First-principles data

| Crystal | Space group | System | Method | Remark | Result |
|---|---|---|---|---|---|
| HfTiPd | No. 123 | - | DFT-r2SCAN | doubtful: two programs disagree under PBEsol | lattice constant c 10.47 Å |
| TaNb2Si6 (001) | No. 21 | 13.1 Å film | PET-OMat-S (machine-learned potential) | - | surface energy 1.84 J/m2 |
| Sn5Ge5Si2 | No. 156 | C_Ge (site 1 of 5), 1 in 15 | DFT-r2SCAN | - | substitution energy 2.04 eV |
| IrF4 (010) | No. 43 | 9.5 Å film | DFT-HSE06 | - | surface energy 0.67 J/m2 |
| CdTaNbO6 | No. 8 | - | DFT-PBEsol | - | volume 13.3 Å³/atom |
| Y3NiAl3Ge2 | P31m | neutral Y vacancy, 27-atom cell, from the pure elements | MACE-MPA-0 (machine-learned potential) | - | formation energy 2.89 eV |
| Fe2Pt2Ni7 | No. 12 | - | DFT-PBEsol | - | formation energy -0.06 eV/atom |
| YTaGe | No. 129 | - | SevenNet-0 (machine-learned potential) | - | bulk modulus 85 GPa |
| Sr5As3 | P63/mcm | Si substituting for As, 1 in 12 | DFT-HSE06 | - | density of states within about 0.4 eV of the Fermi level 0.200 states/eV per atom |
| HfTi2O | No. 65 | - | DFT-PBEsol | - | formation energy -1.52 eV/atom |
| HfNbSn | No. 139 | - | r²SCAN+SOC | - | density of states within about 0.2 eV of the Fermi level 0.456 states/eV per atom |
| Ge2SeTe (010) | No. 8 | 8.1 Å film | vdW-DF3-opt2 | - | ionization energy 5.12 eV |
| WAl | - | (001) film, about 11 Å thick, with Ni for the outermost Al | DFT-PBEsol | doubtful | density of states within about 0.2 eV of the Fermi level 0.743 states/eV per atom |
| Si2GeSn | No. 25 | neutral Va_Si (next to 2 Ge and 2 Si), under +1.5% of biaxial strain in the (001) plane ({001} on the underlying tetragonal axes), 32-atom cell, from the pure elements | DFT (LDA) | doubtful: it includes the strain energy of another functional's geometry | formation energy 2.75 eV |
| La3Ag4Sn2Ge2 (110) | No. 12 | 12.9 Å film | DFT-r2SCAN | - | density of states within about 0.2 eV of the Fermi level 0.556 states/eV per atom |
| Sr2InGa3S8 | No. 16 | - | DFT-PBEsol | - | volume 23.5 Å³/atom |
| kesterite Cu2ZnGeS4 | No. 82 | Cd_Cu (site 1 of 2), 1 in 8 | DFT-r2SCAN | - | lattice constant a 5.379 Å; lattice constant c 10.61 Å; mean distance from the doped site to its 4 nearest neighbours 2.505 Å; change in volume per atom 3.579 % |
| YNi4Sb2 | No. 136 | - | DFT-PBEsol | - | elastic constant C33 233.7 GPa; elastic constant C44 62.36 GPa; Poisson's ratio (Hill average) 0.334; longitudinal speed of sound in a polycrystal 4.933 km/s; transverse speed of sound in a polycrystal 2.461 km/s; elastic Debye temperature 328.1 K |
| Y8CoAgAu | No. 8 | - | TPSS | - | density of states within about 0.4 eV of the Fermi level 0.967 states/eV per atom |
| ZrAu6Ag | No. 12 | - | HISS | - | density of states within about 0.4 eV of the Fermi level 0.305 states/eV per atom |
| CoAuSn4 | - | (10-10) film, about 8 Å thick ({211} on the underlying cubic axes), with Sb for the outermost Sn | DFT-HSE06 | doubtful: a label or description may not fit the structure that was computed | density of states within about 0.2 eV of the Fermi level 0.365 states/eV per atom |
| RhPtCuAl | No. 216 | Ni_Cu, 1 in 8 | DFT-r2SCAN | - | lattice constant a 5.968 Å; mean distance from the doped site to its 8 nearest neighbours 2.565 Å; change in volume per atom -0.052 % |
| A15 Nb3Pt | No. 223 | Sr_Nb, 1 in 24 | DFT-HSE06 | - | density of states within about 0.4 eV of the Fermi level 0.693 states/eV per atom |
| LaOBr | - | (101) film, about 14 Å thick, with Sb for the outermost La | DFT-PBEsol | - | mean distance to the nearest neighbour 2.513 Å; height between the outermost atoms 12.79 Å; distance from a replaced site to the nearest atom of the rest of the film 2.017 Å |